| formula | symmetry | functional | energy of formation [eV per atom] | experiment |
|---|---|---|---|---|
| B2Al4PAs5 | Cm | MACE-MPA-0 (machine-learned potential) | -0.2 | - |
| trigonal NbCo2 | No. 164 | DFT (PBEsol) | 0.2 | NbCo2 (Fd-3m): formation enthalpy -13.7 kcal/mol (298 K) |